| Crystal | Space group | Case | Method | Remark | Result |
|---|---|---|---|---|---|
| CoPtAl$_2$ | Imm2, no. 44 | - | PBEsol | doubtful: the average over energy may be far from the value at the Fermi level itself, and can even change the other way | near-Fermi-level density of states (DOS, window half-width ≈ 0.4 eV) 0.436 states/eV per atom |
| VSnS$_4$ | P2/m, no. 10 | ε$_{biax}$ = +1.5% in the (100) plane | PBE+D3(BJ) | not the ground state | near-Fermi-level density of states (DOS, window half-width ≈ 0.4 eV) 0.533 states/eV per atom; largest local magnetic moment (spin contribution) 0.808 Bohr magnetons; strain energy E$_s$ 4.078 meV atom⁻¹; average in-plane stress (tensile positive) 2.122 GPa |
| AuNiS2 | R-3m | - | PBEsol | - | near-Fermi-level density of states (DOS, window half-width ≈ 0.4 eV) 0.565 states/eV per atom |
| MgCd$_2$Mn$_3$Te$_6$ | P4/mmm, no. 123 | at a pressure of 3 GPa | SCAN | - | near-Fermi-level density of states (DOS, window half-width ≈ 0.4 eV) 0.218 states/eV per atom; spin polarization around the Fermi energy 37.65 %; largest local magnetic moment (spin contribution) 4.422 Bohr magnetons |
| Ru2Co2Cu3Al7 | P4mm | +2.4% biaxial strain in the (001) plane, other dimensions held | PBE | - | near-Fermi-level density of states (DOS, window half-width ≈ 0.4 eV) 0.429 states/eV per atom; spin polarization around the Fermi energy -0.46 %; largest local magnetic moment (spin contribution) 0.412 Bohr magnetons; average in-plane stress (tensile positive) 7.071 GPa |
| molybdenum rhenium selenide Mo3ReSe8 | Pmm2 | - | rSCAN | - | near-Fermi-level density of states (DOS, window half-width ≈ 0.4 eV) 0.222 states/eV per atom |
| HfMo$_2$N$_3$ | P-6m2, no. 187 | - | SCAN | - | near-Fermi-level density of states (DOS, window half-width ≈ 0.4 eV) 0.394 states/eV per atom |
| BaLa$_2$Cu$_2$O$_6$ | I4/mmm, no. 139 | - | PBEsol | - | near-Fermi-level density of states (DOS, window half-width ≈ 0.4 eV) 0.180 states/eV per atom |
| RuCo3Si8 | Cmmm | - | PBE | - | near-Fermi-level density of states (DOS, window half-width ≈ 0.4 eV) 0.383 states/eV per atom |
| cubic Sb$_2$Pb$_2$O$_7$ | - | - | r2SCAN+rVV10 | - | near-Fermi-level density of states (DOS, window half-width ≈ 0.4 eV) 0.201 states/eV per atom |
| HfZrV$_2$Si$_2$Ge$_2$ | Pmm2, no. 25 | uniaxially strained by -0.75% along [001] | PBEsol | - | near-Fermi-level density of states (DOS, window half-width ≈ 0.4 eV) 0.792 states/eV per atom; σ (uniaxial, tension positive) -0.295 GPa |
| TaMo$_3$S$_8$ | Imm2, no. 44 | uniaxially strained by +1% along [001] | r2SCAN+rVV10 | doubtful | near-Fermi-level density of states (DOS, window half-width ≈ 0.4 eV) 0.214 states/eV per atom |